Computed values

Within DFT-PBE, Sb2O2(SO4) (space group P21212) (no spin) is found to have a crystallographic density D_x of 3.94 g/cm3 and a cohesive energy of 4.33 eV per atom. In experiments on Sb2O2(SO4) (phase not stated), the density is 4.89 g/cm³ (listed as specific gravity).
Within r2SCAN+rVV10, La3O4I (space group P4/mmm) is found to have a crystallographic density D_x of 6.11 g/cm3, an energy relative to the most stable decomposition products of 7 meV atom⁻¹ and a cohesive energy of 6.69 eV per atom.
Within r2SCAN+U, BaCo2(PO4)2 (space group P21/c) is found to have a crystallographic density D_x of 3.94 g/cm3 and an energy relative to the most stable decomposition products of 15 meV atom⁻¹.
Ho(OH)3 (space group Imm2) was studied in r2SCAN+rVV10, where its crystallographic density D_x equals 5.62 g/cm3 and its energy relative to the most stable decomposition products equals 128 meV atom⁻¹. When Ho(OH)3 (P63/m) is measured, the density is 6.02 g/cm³.